According to TM, the neutral cesium vacancy in orthorhombic CsRbS<sub>2</sub> (space group Imm2, orthorhombic) (32-atom cell) has a total spin moment m<sub>s</sub> of the cell of 0.956 μB and a max. atomic spin moment m<sub>s</sub> of 0.078 μB.